r²SCAN shifted to the HSE06 gap predicts that Li₂PuPN (space group I4/mcm) has a refractive index at long wavelengths of 3.61, an electronic permittivity of 13.0, a refractive index at 589 nm of 3.24, a birefringence at long wavelengths of 0.643, a birefringence at 589 nm of 0.455 and an onset of direct absorption at 1 per μm of 0.78 eV.
r²SCAN+rVV10 predicts that CaCoSn (space group P4/nmm) has a log moment slope with log volume of 0.66 and a hydrostatic bulk modulus of 55.1 GPa.
r²SCAN gives CrN (space group P6̄m2) a states at the Fermi level per eV per atom of its element (Cr 3d) of 0.62 and a states at the Fermi level per eV per atom of its element (N 2p) of 0.084.
r²SCAN gives LiBa₄Sb₃O₁₂ (space group Im3̄m) an electrons per atom (filled shells, Ba 5p) of 5.9, a band centre from the valence band top (filled shells, Ba 5p) of -10.22 eV, an electrons per atom (filled shells, Sb 5s) of 0.7, a band centre from the valence band top (filled shells, Sb 5s) of -7.77 eV, an electrons per atom (filled shells, Sb 5p) of 1.1 and a band centre from the valence band top (filled shells, Sb 5p) of -4.49 eV.